First-principles data

With HSE06 + SOC, we obtain for conduction electrons in YScO3 in Ibca, No. 73 a thermopower at 600 K for a doping level of 1e+18 cm⁻³ of -545 uV/K, a thermopower at 600 K for a doping level of 1e+19 cm⁻³ of -348 uV/K, a thermopower at 600 K for a doping level of 1e+20 cm⁻³ of -167 uV/K and a thermopower at 600 K for a doping level of 1e+21 cm⁻³ of -52 uV/K.
Calculations on hole carriers in K2Sn(NH2)6 in R-3, No. 148 with HSE06 + SOC (remark: The holes are so heavy that they may hop rather than move in bands, which the calculation assumes) yield a highest power factor normalised by the relaxation time at room temperature of 12 ×10¹⁰ W/(m K² s), a highest power factor normalised by the relaxation time at 600 K of 10 ×10¹⁰ W/(m K² s) and a highest power factor normalised by the relaxation time at 900 K of 8.5 ×10¹⁰ W/(m K² s).
With DFT (r2SCAN), we obtain for Ta3N5 in Cmcm a highest polar LO phonon frequency of 954 cm-1.
Calculations on CsSmMnSe3 in Cmcm, No. 63 (T = 300 K) with r²SCAN+rVV10 yield a 50% thermal conductivity accumulation frequency of 42 cm-1 and a 90% thermal conductivity accumulation frequency of 132 cm-1.
Calculations on CuGaGeTe4 in I-4, No. 82 with r²SCAN+rVV10 and r²SCAN yield a maximum thickness-shear-mode (TSM) coupling coefficient k² of 0.8 %, a maximum effective transverse piezoelectric coefficient e31,f of 0.20 C/m2 and a maximum energy harvesting figure of merit of 0.3 GPa.
With r²SCAN + SOC, we obtain for conduction electrons in SiO2 in C222_1, No. 20 a thermopower at room temperature for a doping level of 1e+18 cm⁻³ of -418 uV/K, a thermopower at room temperature for a doping level of 1e+19 cm⁻³ of -226 uV/K and a thermopower at room temperature for a doping level of 1e+20 cm⁻³ of -74 uV/K.
With DFT (r2SCAN), we obtain for BaCuMgF7 in P2_1/c, No. 14 a first moment of the normalized barium partial phonon density of states of 97 cm-1, a first moment of the normalized copper partial phonon density of states of 286 cm-1, a first moment of the normalized magnesium partial phonon density of states of 343 cm-1 and a first moment of the normalized fluorine partial phonon density of states of 298 cm-1.
With HSE06 + SOC, we obtain for hole carriers in BaSrCu2S2F2 in P4mm, No. 99 a thermopower at room temperature for a doping level of 1e+18 cm⁻³ of 642 uV/K, a thermopower at room temperature for a doping level of 1e+19 cm⁻³ of 444 uV/K, a thermopower at room temperature for a doping level of 1e+20 cm⁻³ of 246 uV/K and a thermopower at room temperature for a doping level of 1e+21 cm⁻³ of 64 uV/K.
Calculations on TiRuIrGa in F-43m, No. 216 with r²SCAN + SOC (remark: The undoped crystal's own electrons and holes change the coefficient by 10 μV/K or more up to 10¹⁹ per cm³ at 300 K, up to 10²⁰ at 600 K and up to 10²⁰ at 900 K, and the second set's often at heavier doping and lower temperature too. Those values hang on the gap, and on giving electrons and holes the same relaxation time. HSE06 gives these bands a gap of 0.52 eV) yield an intrinsic Seebeck coefficient at room temperature with DOS scattering of 133 uV/K, an intrinsic Seebeck coefficient at 600 K with DOS scattering of 112 uV/K and an intrinsic Seebeck coefficient at 900 K with DOS scattering of 99 uV/K.
Calculations on hole carriers in TiSnO4 in Cmmm, No. 65 with r²SCAN + SOC yield a thermopower at 900 K for a doping level of 1e+18 cm⁻³ of 711 uV/K, a thermopower at 900 K for a doping level of 1e+19 cm⁻³ of 513 uV/K, a thermopower at 900 K for a doping level of 1e+20 cm⁻³ of 318 uV/K and a thermopower at 900 K for a doping level of 1e+21 cm⁻³ of 143 uV/K.
Calculations on BaCeN2 in P63/mmc with hybrid DFT (HSE06) yield an ε_inf of 7.96, an optical refractive index of 2.82, a double refraction of 0.047, a R (below Eg) of 0.227 and an electronic polarizability of 12.3 Å³ per formula unit.
With r²SCAN + SOC, we obtain for conduction electrons in Cs3HSe2O8 phase III a thermopower at 600 K for a doping level of 1e+18 cm⁻³ of -510 uV/K, a thermopower at 600 K for a doping level of 1e+19 cm⁻³ of -314 uV/K and a thermopower at 600 K for a doping level of 1e+20 cm⁻³ of -137 uV/K.
Calculations on CsLuSe2 in R-3m, No. 166 (T = 600 K) with r²SCAN+rVV10 yield a wavenumber below which modes carry 50% of the heat in a polycrystal with 100 nm grains of 49 cm-1 and a wavenumber below which modes carry 90% of the heat in a polycrystal with 100 nm grains of 104 cm-1.
Calculations on hole carriers in Al4Sb3As in P-43m, No. 215 with HSE06 + SOC yield a highest power factor normalised by the relaxation time at 600 K with a Seebeck coefficient of magnitude no less than 100 microvolts per K of 18 ×10¹⁰ W/(m K² s) and a highest power factor normalised by the relaxation time at 900 K with a Seebeck coefficient of magnitude no less than 100 microvolts per K of 39 ×10¹⁰ W/(m K² s).
With r²SCAN+rVV10, we obtain for Nb3SBr7 in P3m1, No. 156 a first moment of the normalized niobium partial phonon density of states of 205 cm-1, a first moment of the normalized sulfur partial phonon density of states of 320 cm-1 and a first moment of the normalized bromine partial phonon density of states of 135 cm-1.
With r²SCAN + SOC, we obtain for conduction electrons in RuAsTe in P2_1/c, No. 14 (remark: The undoped crystal's own electrons and holes change the coefficient by 10 μV/K or more up to 10¹⁸ per cm³ at 900 K, and the second set's often at heavier doping and lower temperature too. Those values hang on the gap, and on giving electrons and holes the same relaxation time. r2SCAN usually makes a gap too narrow. HSE06 gives these bands a gap of 1.60 eV) a highest power factor normalised by the relaxation time at room temperature of 15 ×10¹⁰ W/(m K² s), a highest power factor normalised by the relaxation time at 600 K of 39 ×10¹⁰ W/(m K² s) and a highest power factor normalised by the relaxation time at 900 K of 54 ×10¹⁰ W/(m K² s).
Calculations on Nb2O5 in P2_12_12_1, No. 19 with DFT (r2SCAN) yield a 44 component of the elastic stiffness tensor in Voigt notation of 49.8 GPa, a 55 component of the elastic stiffness tensor in Voigt notation of 51.0 GPa and a 66 component of the elastic stiffness tensor in Voigt notation of 24.2 GPa.
Calculations on LiCaAs in Pnma, No. 62 (T = 300 K) with DFT (r2SCAN) yield a wavenumber below which modes carry 50% of the heat in a polycrystal with 100 nm grains of 90 cm-1 and a wavenumber below which modes carry 90% of the heat in a polycrystal with 100 nm grains of 144 cm-1.
With DFT (r2SCAN), we obtain for YMnS3 in Pnma, No. 62 a first moment of the normalized yttrium partial phonon density of states of 131 cm-1, a first moment of the normalized manganese partial phonon density of states of 183 cm-1 and a first moment of the normalized sulfur partial phonon density of states of 229 cm-1.
Calculations on Cs2Pd3Se4 in Fmmm, No. 69 with r²SCAN + SOC (remark: The undoped crystal's own electrons and holes change the coefficient by 10 μV/K or more up to 10¹⁸ per cm³ at 900 K, and the second set's often at heavier doping and lower temperature too. Those values hang on the gap, and on giving electrons and holes the same relaxation time. r2SCAN usually makes a gap too narrow. HSE06 gives these bands a gap of 1.80 eV) yield an intrinsic Seebeck coefficient along the a axis at 600 K of -547 uV/K, an intrinsic Seebeck coefficient along the a axis at 900 K of -399 uV/K, a Seebeck coefficient Sb of the undoped material at 600 K of 5 uV/K, a Seebeck coefficient Sb of the undoped material at 900 K of -86 uV/K, a Seebeck tensor component Scc at 600 K without doping of -788 uV/K and a Seebeck tensor component Scc at 900 K without doping of -608 uV/K.
With r²SCAN + SOC, we obtain for holes in Ba4Sn3O10 in I4/mmm (remark: The holes are so heavy that they may hop rather than move in bands, which the calculation assumes) a thermopower at room temperature for a doping level of 1e+18 cm⁻³ of 781 uV/K, a thermopower at room temperature for a doping level of 1e+19 cm⁻³ of 583 uV/K, a thermopower at room temperature for a doping level of 1e+20 cm⁻³ of 384 uV/K and a thermopower at room temperature for a doping level of 1e+21 cm⁻³ of 180 uV/K.
Calculations on electrons in La2Bi4O9 in C2 with HSE06 + SOC yield a thermopower at 600 K for a doping level of 1e+18 cm⁻³ of -687 uV/K, a thermopower at 600 K for a doping level of 1e+19 cm⁻³ of -488 uV/K, a thermopower at 600 K for a doping level of 1e+20 cm⁻³ of -290 uV/K and a thermopower at 600 K for a doping level of 1e+21 cm⁻³ of -104 uV/K.
With DFT (r2SCAN), we obtain for Ga7BN8 in Cm, No. 8 a Fröhlich α (electrons) of 0.524, an electron polaron stabilization energy of 48 meV, a polaron-renormalized electron effective mass of 0.25 mₑ, a Fröhlich coupling constant α for holes of 1.33, a polaron binding energy for holes of 124 meV and an effective mass of the hole polaron of 2.2 mₑ.
With DFT (r2SCAN), we obtain for LaYCu2O2Se2 in P4mm, No. 99 a single-axis rms displacement u_rms (La, 298 K) of 0.077 Å, a single-axis rms displacement u_rms (Y, 298 K) of 0.080 Å, a single-axis rms displacement u_rms (Cu, 298 K) of 0.151 Å, a single-axis rms displacement u_rms (O, 298 K) of 0.084 Å and a single-axis rms displacement u_rms (Se, 298 K) of 0.101 Å.